Computed values

Within r²SCAN, HfIr2In [P4/mmm] is found to have an electronic density of states near the Fermi level (within about 0.2 eV) of 0.290 states/eV per atom, an average electron speed at the Fermi level of 6.685 10⁵ m/s, a directionally averaged bare plasma frequency of 4.691 eV, an ωp (basal plane) of 2.202 eV, an intraband plasma frequency ωp (E ∥ c) of 7.504 eV and a direction-averaged resistivity scaling figure of merit (ρ0λ) of 16.00 10⁻¹⁶ Ω m².